Calculated properties

When okayamalite (Ca2B2SiO7) (-2% uniaxial deformation along [100]) is calculated with PBEsol, the calculated Eg^dir is 6.058 eV.
We ran LDA on C2H8MgN2O4S2 (#14) (external pressure of 8 GPa) and found that its calculated Eg^dir is 3.749 eV.
When Sr2Ca2SbBiSe (#107) is calculated with MS1, the calculated Eg^dir is 1.069 eV.
When WO3 (#14) is calculated with LDA, the calculated Eg^dir is 1.329 eV. As measured, WO3 (monoclinic, P21/c) has a band gap of 2.8 eV.
When La2GeBr2 (P-3m1) (+2.25% shear strain between [1-100] and [11-20]) is calculated with HSE06+D3, the calculated Eg^dir is 0.770 eV, the hole effective mass (harmonic mean over directions) is 0.785 m₀, the strain energy Es is 1.296 meV per atom and the shear stress σs is 0.547 GPa.
We ran optB86b-vdW on C3H20N4O10 (#42) and found that its calculated Eg^dir is 4.867 eV.
When CdScSbS (#160) is calculated with B3PW91, the calculated Eg^dir is 1.618 eV.
When Sn2Te3 (#1) (+1% equibiaxial strain in (001)) is calculated with PBEsol (remark: doubtful: the gap is so narrow that the bands may be crossed or inverted), the calculated Eg^dir is 0.466 eV.
We ran DD-r2SCANH on CsNa2VO4 (#121) and found that its calculated Eg^dir is 7.306 eV.
We ran r2SCANh on C8H8O2Se2 (P-1) and found that its calculated Eg^dir is 1.806 eV.
When a sheet of HfS2 is calculated with HSE06@PBE, the calculated Eg^dir is 3.180 eV.
We ran HSE06 on In2Al5P3As4 (#160) (external pressure of 3 GPa) and found that its calculated Eg^dir is 2.028 eV.